When an atomically thin sheet of LaLuTe6 (in-plane strain: +1.5%, biaxial) is calculated with DFT-PBE (remark: doubtful), the near-Fermi-level density of states (DOS, window half-width ≈ 0.2 eV) is 0.298 states/eV per atom.
When Al2CuRu [P4/mmm, tetragonal] (-3% biaxial strain in (100), no Poisson relaxation) is calculated with DFT-PBEsol, the near-Fermi-level density of states (DOS, window half-width ≈ 0.2 eV) is 0.287 states/eV per atom, the average band velocity magnitude at E_F is 6.748 10⁵ m/s, the total energy per atom referenced to zero strain is 29.90 meV per atom and the average in-plane stress (σ_xx + σ_yy)/2 (tensile > 0) is -13.31 GPa.
When Hf2Cr3CN4 [R-3m] (on the lattice of Hf2Ti3CN4) is calculated with DFT (LDA), the near-Fermi-level density of states (DOS, window half-width ≈ 0.2 eV) is 0.595 states/eV per atom, the spin polarization near E_F is 55.12 % and the maximum site-projected spin moment is 2.639 μB.
We ran DFT-PBE on In3La [Pm-3m, cubic] (in the unit cell of LuIn3) (remark: doubtful) and found that its near-Fermi-level density of states (DOS, window half-width ≈ 0.2 eV) is 0.501 states/eV per atom and its average band velocity magnitude at E_F is 5.784 10⁵ m/s.
When CoMo2 [Fm-3m, cubic] (under an applied pressure of 8 GPa) is calculated with rev-vdW-DF2, the near-Fermi-level density of states (DOS, window half-width ≈ 0.2 eV) is 1.248 states/eV per atom.
When HfMoN2 [P-6m2] (+1% biaxial strain in the (11-20) plane) is calculated with r²SCAN+rVV10, the near-Fermi-level density of states (DOS, window half-width ≈ 0.2 eV) is 0.556 states/eV per atom.
We ran DFT-PBEsol on In2GaAlSe6 [R3] (+0.75% uniaxial strain along [0001]) (remark: doubtful) and found that its near-Fermi-level density of states (DOS, window half-width ≈ 0.2 eV) is 0.014 states/eV per atom.
We ran DFT-PBE on Al2CuCo [P4/mmm, tetragonal] and found that its near-Fermi-level density of states (DOS, window half-width ≈ 0.2 eV) is 0.355 states/eV per atom, its average band velocity magnitude at E_F is 6.048 10⁵ m/s, its spin polarization near E_F is 4.06 % and its maximum site-projected spin moment is 0.543 μB.